We ran r²SCAN with spin–orbit coupling on Ga8As7P (F-43m) and found that its bandgap (r2SCAN, SOC included) is 1.01 eV.
When Ba4BiPBr2 (P2/m) is calculated with r²SCAN with spin–orbit coupling, the bandgap (r2SCAN, SOC included) is 0.65 eV.
When Zn2P2Se6 (C2/m) is calculated with r²SCAN with spin–orbit coupling, the bandgap (r2SCAN, SOC included) is 1.65 eV.
We ran r²SCAN with spin–orbit coupling on Ag5(PO4)F2 (Amm2) and found that its bandgap (r2SCAN, SOC included) is 0.37 eV.
When Li3CuHf2Se6 (C2/m) is calculated with r²SCAN with spin–orbit coupling, the bandgap (r2SCAN, SOC included) is 0.68 eV.
When RuW2Te4 (P1) is calculated with r²SCAN with spin–orbit coupling, the bandgap (r2SCAN, SOC included) is 0.07 eV.
We ran r²SCAN with spin–orbit coupling on C16H16S2 (P21/c) and found that its bandgap (r2SCAN, SOC included) is 2.55 eV.
We ran r²SCAN with spin–orbit coupling on K3Bi2(AsO4)3 (C2/c) and found that its bandgap (r2SCAN, SOC included) is 3.45 eV.
When LiHF2 (R-3m) is calculated with r²SCAN with spin–orbit coupling, the bandgap (r2SCAN, SOC included) is 9.14 eV.
We ran r²SCAN with spin–orbit coupling on YbBr2 (Pbcn) and found that its bandgap (r2SCAN, SOC included) is 0.52 eV.
We ran r²SCAN with spin–orbit coupling on NaLiBeF4 (Pnma) and found that its bandgap (r2SCAN, SOC included) is 8.56 eV.
When Ba2NBr (R-3m) is calculated with r²SCAN with spin–orbit coupling, the bandgap (r2SCAN, SOC included) is 1.25 eV.